Computed values

aqueous Si–N bond cleavage by HF₂⁻ at a SiF-NH corner site of the Si₄(NH)₆ cage model of silicon nitride (other corners H-terminated), explicit solvation by 3 further H2O, 1 mol dm⁻³ etchant, by an associative mechanism
functional: ωB97M-V/SMD//B3LYP-D4
remark: this method missed its lab check
free energy of the pre-reaction complex with respect to the isolated reactants at 25 °C: 28.2 kJ mol⁻¹
free energy of TS1 (Si–F formation with H transfer) relative to the isolated reactants at 25 °C: 36.0 kJ mol⁻¹
free-energy difference at 25 °C (first intermediate, an adduct, minus separated reactants): -27.3 kJ mol⁻¹
Gibbs energy ΔG of the 2nd intermediate (addition complex) relative to the infinitely separated reactants at 25 °C: -31.1 kJ mol⁻¹
G_rel(TS2) at 25 °C (Si–N bond rupture, isolated reactants = 0): -28.4 kJ mol⁻¹
Gibbs free energy change from the separated reactants to the product complex at 25 °C: -103.1 kJ mol⁻¹

clean tungsten (110) surface, reaction HfCp(NMe2)3 → C11H22HfN3* + H* (by C-H scission; HfCp(NMe2)3 = (cyclopentadienyl)tris(dimethylamido)hafnium) at a full inhibitor layer of benzotriazole (bound by benzotriazole → C6H5N3*; 2.0 per nm²), less one molecule per cell,, 1.48 nm² periodic slab, gas held at 10 Pa
functional: transition-state theory on r2SCAN+rVV10
remark: not checked against measurements; assumes that the H is carried off; with estimated vibrations
log10(r_net / s⁻¹) per site at 150 °C, competing reactions neglected: -0.3
log10(r_net / s⁻¹) per site at 250 °C, competing reactions neglected: 2.3
log10(r_net / s⁻¹) per site at 350 °C, competing reactions neglected: 3.6

rock-salt GaN doped with 25 at.% Er (cation basis), fully relaxed, single Ga₃₆Er₁₂N₄₈ SQS
functional: HSE06 on r2SCAN+rVV10 geometries
remark: this method missed its lab check; 4f levels left out
calculated band gap (counting any defect levels): 2.75 eV

H-covered Si(110), reaction SnCl4(g) + H* → SnCl3* + HCl(g) (exchange with a surface group; the two bonds swap partners) at a surface Si atom, 1.25 nm² cell
functional: r2SCAN+rVV10
ΔZPE‡ (transition state minus adsorbed state): -0.11 eV
difference in zero-point energy between the transition state and the separated reactants: -0.10 eV
ZPE correction to the adsorption energy of the unreacted adsorbed state: 0.01 eV
zero-point correction to ΔE_rxn, from the separated reactants to the separated products: -0.04 eV

Ni₂Si in Pnma, jump of one matrix silicon atom into an adjacent vacant silicon site, migration path of 3.2 Å, initial-to-final site vector (0.42, -0.5, -0.23) in crystal coordinates
functional: RPBE + a wind-force scattering model
remark: the same calculation in r2SCAN missed its lab check; its sign is often wrong in transition metals
wind effective charge–resistivity product K for current along the hop direction (negative if the atom is pushed with the electrons): 45 μΩ·cm

an isolated pair of neutral Cl and La atoms, lowest electronic state found, relative to the separate atoms
functional: scalar-relativistic PBE0
remark: not checked against measurements
pair potential V(r) at r = 1.2 Å: 76.27 eV
pair potential V(r) at r = 1.3 Å: 50.44 eV
pair potential V(r) at r = 1.4 Å: 33.11 eV
pair potential V(r) at r = 1.5 Å: 21.02 eV
pair potential V(r) at r = 1.6 Å: 12.55 eV
pair potential V(r) at r = 1.8 Å: 2.498 eV

hexagonal GaN, Ir substitutional on Ga (IrGa), total magnetization (μB): 1 for q = +1, 2 for q = 0
functional: r2SCAN + one-dimensional multiphonon theory with HSE06 coupling
remark: other routes probably dominate; such values missed their lab check badly, and real capture can be far faster
direct multiphonon-emission cross section for conduction-band electron capture at 300 K, q = +1: 5.8e-14 cm²

beta-Si₃N₄, Ge substitutional on N (GeN), charge -2, spin 1/2, on the N site with 3 Si at a mean 1.74 Å, about Cs symmetry, nucleus: Ge with 3 Si at 2.19 to 2.22 Å, part of the defect, 2.19 Å from the atom with the most spin
functional: HSE06
remark: this charge is never the stable one
⁷³Ge quadrupolar coupling constant: 52.9 MHz
electric field gradient asymmetry parameter: 0.60
Voronoi spin population of the atom: 0.004 electrons
s-orbital spin population in the atom's PAW sphere: -0.001 electrons
p contribution to the site's PAW-sphere spin magnetisation: -0.003 electrons
d-orbital spin population in the atom's PAW sphere: 0.002 electrons